Simulation summary

trigonal cesium silver hafnium fluoride CsAgHfF6 (space group P312, No. 149), sheared by +4.5% between the [1-100] and [11-20] axes by r2SCAN -> lowest ω_opt(Γ) (< 0 if imaginary) 20.33 cm^-1
monoclinic CaY3Pt4Zn2 intermetallic (space group C2, No. 5), at the lattice parameters of CaY3Pt4Cd2 by r2SCAN -> lowest ω_opt(Γ) (< 0 if imaginary) 55.57 cm^-1
hexagonal Ga2TeS (space group P6_3mc, No. 186), under an applied pressure of 4 GPa by rVV10 -> lowest ω_opt(Γ) (< 0 if imaginary) 26.82 cm^-1
trigonal MoPt2Au2 intermetallic (space group P-3m1, No. 164), uniaxial [1-100] strain of +2%, laterally clamped by PBEsol -> lowest ω_opt(Γ) (< 0 if imaginary) 30.71 cm^-1
Fr2NbSeI5 (space group I4mm) by PBEsol -> lowest ω_opt(Γ) (< 0 if imaginary) 24.94 cm^-1
monoclinic Pb4AsSbBr2 (space group P2/m, No. 10) by PET-OMat-S (machine-learned potential) -> lowest ω_opt(Γ) (< 0 if imaginary) 20.43 cm^-1
monoclinic barium strontium scandium selenide BaSrSc2Se6 (space group Cm, No. 8) by PBEsol -> lowest ω_opt(Γ) (< 0 if imaginary) 52.84 cm^-1, mean electronic dielectric constant ε∞ 8.101, n_avg (long-wavelength limit, mean over directions) 2.846
orthorhombic SO2 (space group Aea2, No. 41) by BEEF-vdW -> lowest ω_opt(Γ) (< 0 if imaginary) 54.60 cm^-1
rhombohedral magnesium aluminum gallium selenide Mg3AlGaSe6 (space group R3m, No. 160) by rVV10 -> lowest ω_opt(Γ) (< 0 if imaginary) 22.19 cm^-1
Cd2SeTe (space group I-42d) by bond-order (force field) -> lowest ω_opt(Γ) (< 0 if imaginary) 68.39 cm^-1
rhombohedral zinc tin bromide ZnSnBr6 (space group R-3, No. 148) by PET-MAD-S 1.6+D3(BJ) (machine-learned potential) -> lowest ω_opt(Γ) (< 0 if imaginary) 40.44 cm^-1
monoclinic MgAu2SiSSe3 (space group Cm, No. 8) by PBEsol -> lowest ω_opt(Γ) (< 0 if imaginary) -39.35 cm^-1